{"compound": "trigonal Ba2H2S", "space_group": "P-3m1", "system": "(11-20) slab, t_film = 8.9 Å", "method": "TPSS", "remark": "doubtful: it includes the strain energy of another functional's geometry", "surface formation energy [J/m²]": 0.47}
{"compound": "orthorhombic BaS3Te", "space_group": "Pnma", "method": "PET-MAD-S 1.6 (machine-learned potential)", "ΔEf [eV/atom]": -1.13}